Task: estimate the HSE06 ΔSCF on r2SCAN+rVV10 geometries result for an O atom (bonded to C, and to Si of the surface) of intact adsorbed acetic acid on bare Si(100) p(2×2) surface with tilted dimers (coverage 0.85 per nm²).
Answer: O 1s XPS peak position on a binding-energy scale zeroed at the adsorbate-free surface's vacuum level and calibrated with one measured line 536.04 eV

Task: estimate the r2SCAN+rVV10 result for La,Ge-codoped polar orthorhombic (Pca2_1) ZrO2 with La on 6.25% and Ge on 3.12% of the cation sites and compensating vacancies on 1.56% of the O sites (stress-free, one quasi-random Zr29La2GeO63 cell).
Answer: average volume per cation 34.60 Å³ and mean anion polar displacement (fluorite reference) 0.233 Å

Task: estimate the optB88-vdW//rev-vdW-DF2 result for the CHNH2* fragmentation step giving NH2* + CH* on an Al3Sc(111) slab with an Al/Sc mixed termination (remark: the same calculation in rev-vdW-DF2 missed its lab check).
Answer: activation energy from the adsorbed reactant 1.00 eV

Task: estimate the r2SCAN+rVV10 + spin-orbit coupling result for Cl on S's site beside a vacancy of S across the layer in free-standing monolayer 2H-MoS2 (remark: such values missed their lab check).
Answer: ε(+1/0) − E_v 0.55 eV, E_c − ε(+1/0) 1.18 eV, vacuum-aligned ε(+1/0) -5.58 eV, ε(0/-1) − E_v 1.60 eV, E_c − ε(0/-1) 0.13 eV and vacuum-aligned ε(0/-1) -4.53 eV